HSE06 on r2SCAN geometries predicts that an O atom (bonded to 2 In and 1 Ga; 2.91 Å from the defect) at interstitial H (charge -1; as a hydroxyl; nearest metals In at 2.6 Å, In at 2.6 Å, In at 2.8 Å, Zn at 3.1 Å and In at 3.2 Å) in amorphous multicomponent oxide with In, Ga and Zn cations in a mole ratio of 2:2:1 (remark: such values missed their lab check; a learned potential made the glass; metals trap two of the electrons, and in HSE06 such forms are almost never as stable as charge +1; includes a lasting rearrangement of the glass) has a ¹⁷O QCC (C_Q) of 4.48 MHz.
HSE06 on r2SCAN geometries gives an O atom (bonded to 2 Ga and 1 Zn; 3.33 Å from the defect) at an O vacancy holding one H (charge +1; as H on metal; the missing O was bonded to 1 Ga and 3 Zn; nearest metals Zn at 1.7 Å, Zn at 1.8 Å, Zn at 2.6 Å, Ga at 3.2 Å and Ga at 3.2 Å) in a-Ga-Zn-O (cation ratio Ga:Zn = 1:1) (remark: such values missed their lab check; a learned potential made the glass; includes a lasting rearrangement of the glass) a ¹⁷O QCC (C_Q) of 6.77 MHz.
LAK on r2SCAN geometries predicts that an O atom (neighbours Ga at 1.84 Å (which has 4 O), In at 2.11 Å (5 O), In at 2.12 Å (4 O); 2.98 Å from the defect) at an O vacancy (charge +2; the missing O was bonded to 2 In and 2 Zn; nearest metals Zn at 2.3 Å, In at 2.5 Å, Zn at 3.1 Å, Ga at 3.3 Å and In at 3.3 Å) in InGaZnO4 in a low-density amorphous state at 5.24 g/cm³ (remark: such values missed their lab check; a learned potential made the glass) has a ¹⁷O QCC (C_Q) of 5.36 MHz and a quadrupolar asymmetry parameter ηQ of 0.35.
r2SCAN gives an O atom (bonded to 3 In at 2.03 to 2.11 Å) in a-In-Ga-O (cation ratio In:Ga = 1:1) (defect-free, quenched sample 4) (remark: such values missed their lab check; a learned potential made the glass) a ¹⁷O QCC (C_Q) of 5.52 MHz and a quadrupolar asymmetry parameter ηQ of 0.67.
HSE06 on r2SCAN geometries gives an O atom (bonded to 2 In and 2 Zn; 3.36 Å from the defect) at an O vacancy holding one H (charge -1; as H on metal; the missing O was bonded to 1 In, 1 Ga and 2 Zn; nearest metals Zn at 1.9 Å, Ga at 1.9 Å, Zn at 2.4 Å, In at 3.2 Å and Ga at 3.4 Å) in amorphous multicomponent oxide with In, Ga and Zn cations in a mole ratio of 3:1:2 (remark: such values missed their lab check; a learned potential made the glass; it may ionize in a larger cell; metals trap two of the electrons, and in HSE06 such forms are almost never as stable as charge +1) a ¹⁷O QCC (C_Q) of -1.71 MHz.
HSE06 on r2SCAN geometries gives an O atom (bonded to 1 In and 2 Ga; 3.72 Å from the defect) at interstitial H (charge -1; as a hydroxyl; nearest metals Ga at 2.4 Å, In at 2.6 Å, In at 2.6 Å, Ga at 2.8 Å and In at 2.9 Å) in a-In-Ga-O (cation ratio In:Ga = 2:1) (remark: such values missed their lab check; a learned potential made the glass; metals trap two of the electrons, and in HSE06 such forms are almost never as stable as charge +1) a ¹⁷O QCC (C_Q) of 5.43 MHz.
r2SCAN gives an O atom (neighbours Zn at 2.03 Å (which has 4 O), In at 2.16 Å (5 O), In at 2.21 Å (5 O), In at 2.47 Å (6 O); 2.4 Å from the defect) at interstitial H (charge -1; as H on metal; nearest metals In at 1.8 Å, In at 1.9 Å, Zn at 2.9 Å, In at 3.0 Å and Zn at 3.4 Å) in amorphous In-Zn oxide (In:Zn = 2:1) (remark: such values missed their lab check; a learned potential made the glass; usually not the lowest form at this charge; the sign means little, as η is near 1) a ¹⁷O QCC (C_Q) of 2.68 MHz and a quadrupolar asymmetry parameter ηQ of 0.94.
LAK on r2SCAN geometries gives an O atom (bonded to 2 In and 1 Ga; to 3 In and 1 Ga without the defect; 3.51 Å from the defect) at interstitial H (charge +1; as a hydroxyl; nearest metals Ga at 2.3 Å, In at 2.4 Å, Ga at 2.5 Å, Ga at 2.8 Å and In at 3.0 Å) in amorphous In-Ga-Zn oxide (In:Ga:Zn = 2:1:1) (remark: such values missed their lab check; a learned potential made the glass) a ¹⁷O QCC (C_Q) of -3.39 MHz.
r2SCAN with semicore states predicts that an O atom (bonded to 2 In and 1 Zn at 1.92 to 2.08 Å) in amorphous In-Zn oxide (In:Zn = 1:2) (defect-free, quenched sample 2) (remark: such values missed their lab check; a learned potential made the glass) has a ¹⁷O QCC (C_Q) of 3.82 MHz.
r2SCAN gives an O atom (bonded to 1 Ga and 2 Zn; 3.46 Å from the defect) at interstitial H (charge -1; as a hydroxyl; nearest metals Zn at 2.4 Å, Ga at 2.5 Å, Zn at 3.0 Å, In at 3.2 Å and Ga at 3.3 Å) in amorphous In-Ga-Zn oxide (In:Ga:Zn = 4:2:3) (remark: such values missed their lab check; a learned potential made the glass; it may ionize in a larger cell; metals trap two of the electrons, and in HSE06 such forms are almost never as stable as charge +1; includes a lasting rearrangement of the glass; the sign means little, as η is near 1) a ¹⁷O QCC (C_Q) of 5.22 MHz and a quadrupolar asymmetry parameter ηQ of 0.94.
LAK on r2SCAN geometries gives an O atom (bonded to 3 Ga; 3.03 Å from the defect) at an O vacancy (charge 0; the missing O was bonded to 2 In and 2 Ga; nearest metals Ga at 1.8 Å, In at 1.8 Å, Ga at 2.2 Å, In at 2.8 Å and Ga at 3.5 Å) in a-In-Ga-O (cation ratio In:Ga = 1:2) (remark: such values missed their lab check; a learned potential made the glass; includes a lasting rearrangement of the glass; the sign means little, as η is near 1) a ¹⁷O QCC (C_Q) of 5.14 MHz.
HSE06 on r2SCAN geometries gives an O atom (bonded to 1 Ga and 2 Zn; to 1 Ga and 3 Zn without the defect; 3.80 Å from the defect) at interstitial H (charge +1; as a hydroxyl; nearest metals Zn at 2.3 Å, Zn at 2.6 Å, Zn at 2.6 Å, In at 2.7 Å and In at 2.8 Å) in amorphous multicomponent oxide with In, Ga and Zn cations in a mole ratio of 1:1:2 (remark: such values missed their lab check; a learned potential made the glass) a ¹⁷O QCC (C_Q) of -4.85 MHz.
r2SCAN gives an O atom (bonded to 2 Ga and 2 Zn; 2.66 Å from the defect) at an O vacancy holding one H (charge -1; as H on metal; the missing O was bonded to 1 In, 1 Ga and 2 Zn; nearest metals Ga at 1.9 Å, Zn at 2.0 Å, Zn at 2.3 Å, In at 2.9 Å and Zn at 3.5 Å) in amorphous multicomponent oxide with In, Ga and Zn cations in a mole ratio of 1:3:6 (remark: such values missed their lab check; a learned potential made the glass; it may ionize in a larger cell; metals trap two of the electrons, and in HSE06 such forms are almost never as stable as charge +1) a ¹⁷O QCC (C_Q) of -2.99 MHz and a quadrupolar asymmetry parameter ηQ of 0.78.
r2SCAN gives an O atom (bonded to 2 In and 2 Zn; 3.05 Å from the defect) at interstitial H (charge -1; as H on metal; nearest metals Zn at 1.7 Å, Zn at 1.8 Å, Zn at 2.7 Å, Zn at 3.1 Å and Zn at 3.2 Å) in amorphous multicomponent oxide with In, Ga and Zn cations in a mole ratio of 5:1:6 (remark: such values missed their lab check; a learned potential made the glass; usually not the lowest form at this charge) a ¹⁷O QCC (C_Q) of -2.32 MHz and a quadrupolar asymmetry parameter ηQ of 0.16.
r2SCAN with semicore states gives an O atom (bonded to 3 In at 2.08 to 2.11 Å) in amorphous In-Ga-Zn oxide (In:Ga:Zn = 2:1:2) (defect-free, quenched sample 2) (remark: such values missed their lab check; a learned potential made the glass; the sign means little, as η is near 1) a ¹⁷O QCC (C_Q) of -3.79 MHz.
HSE06 on r2SCAN geometries predicts that an O atom (bonded to 1 In, 1 Ga and 1 Zn at 1.88 to 2.14 Å) in amorphous In-Ga-Zn oxide (In:Ga:Zn = 4:1:1) (defect-free, quenched sample 2) (remark: such values missed their lab check; a learned potential made the glass) has a ¹⁷O QCC (C_Q) of 4.04 MHz.